Simulation summary

- 4H-SiC (space group P6<sub>3</sub>mc), defect pair of a Si vacancy and H in an interstitial position (V<sub>Si</sub>–H<sub>i</sub>), in its lowest form at each charge: r²SCAN (remark: the spin is unsure; not checked against measurements) (0/-1) charge transition level above the VBM 1.03 eV, pressure coefficient of the (0/-1) charge transition level with respect to the valence band edge -5 meV/GPa, d[E<sub>C</sub> − ε(0/-1)]/dP 7 meV/GPa